Calculated properties

Crystal & Space group & System & Theory & Remark & Formation energy [eV] \\
\hline
Ge$_3$Si$_2$C$_3$ & Fmm2 & neutral antisite C on the Ge sublattice (next to 2 Ge and 2 Si), 40-atom simulation cell, with respect to the elemental phases & LDA & doubtful: it includes the strain energy of another functional's geometry & -0.43 \\